DFT results

triclinic Ni7PdSi8 (P-1), isolated Be impurity; DFT-r2SCAN; solution energy of Be 0.12 eV; beryllium solution energy E_sol at saturation 0.62 eV; ΔV_rel(Be) -4.7 Å³
K4ZrO4 (P-1); DD-r2SCANH with spin-orbit coupling; computed energy band gap 6.5 eV
orthorhombic La2NHCl2 (Ibam), Ba atom occupying a La lattice site; r2SCAN, against HSE06's band edges; depth of the donor charge transition level from the CBM 2.15 eV; deepest defect level measured from the nearest band edge 1.87 eV; E_A − E_V of the dopant 1.87 eV
tetragonal Co4Ni (231) surface (I4/m); DFT-r2SCAN; vacuum work function 4.6 eV
clinopyroxene CaMnSi2O6, neutral O-site vacancy, O-rich conditions; r2SCAN+U; energy of formation 5.9 eV
monoclinic ordered CuIn0.5Al0.5SeS (11-1) surface (C2); DFT-r2SCAN; E_surf 0.5 J/m2
hexagonal Na3Ca3AlP4 (P63mc), C atom occupying a P lattice site; the study of a defect (r2SCAN, against HSE06's band edges); formation energy of the defect with the Fermi level at mid-gap, under growth conditions that favour it 2.46 eV
orthorhombic KAg2TaSe4 (Ama2); r2SCAN+rVV10; theoretical density 5.35 g/cm^3; energy above the lowest-energy combination of other phases 17 meV per atom; E_coh 4.01 eV atom⁻¹
orthorhombic ordered Hf0.5Ti0.5O2 (P21212), interstitial Al; r2SCAN, against HSE06's band edges; deepest defect level measured from the nearest band edge 0.72 eV
rhombohedral ScTaN2 (10-14) surface (R-3m); the study of adsorption in HSE06 (starting from r2SCAN's structures); adsorption energy E_ads of O at the HSE06 level -1.283 eV
TbCuO2 (R-3m); DFT-r2SCAN (remark: 4f moments left out); net magnetization 0.0 μ_B/atom
hexagonal TmMgAu (11-21) surface (P-62m); RPBE; H adsorption energy (RPBE) -0.74 eV